First-principles data

With r²SCAN, we obtain for Nb incorporated on the In sublattice ($\mathrm{Nb_{In}}$) in wurtzite indium phosphide (space group P6$_3$mc, No. 186) (1 out of 18) a total spin magnetic moment of the cell of 2 μ_B and a maximum spin magnetic moment on a single atom of 1.166 μ_B. With r²SCAN, we obtain for Cd incorporated on the Ga sublattice ($\mathrm{Cd_{Ga}}$) (site 2 of 2) in hexagonal gallium(III) sulfide (space group P6$_1$, No. 169) (1 out of 12) a total spin magnetic moment of the cell of 1 μ_B and a maximum spin magnetic moment on a single atom of 0.392 μ_B. Calculations on W incorporated on the Mo sublattice ($\mathrm{W_{Mo}}$) in tetragonal TiVMo$_2$O$_{10}$ (space group P4, No. 75) (1 out of 4) with N12 yield a total spin magnetic moment of the cell of 2.001 μ_B and a maximum spin magnetic moment on a single atom of 0.861 μ_B. Calculations on Zn incorporated on the vanadium sublattice ($\mathrm{Zn_{V}}$) in zircon lutetium orthovanadate (1 out of 6) with r²SCAN yield a total spin magnetic moment of the cell of 3 μ_B and a maximum spin magnetic moment on a single atom of 0.572 μ_B.